First-principles data

r²SCAN+U+rVV10 predicts that Mn3BrCl7 (#156) has a calculated energy gap E_g in the insulating spin channel of 4.00 eV.
r²SCAN gives Ni2AlO4 (#227) a calculated energy gap E_g in the insulating spin channel of 2.53 eV.
r²SCAN gives NiFe5O8 (#166) a calculated energy gap E_g in the insulating spin channel of 1.55 eV.
r²SCAN predicts that Sr2NiO4 (Fd-3m) has a calculated energy gap E_g in the insulating spin channel of 2.66 eV.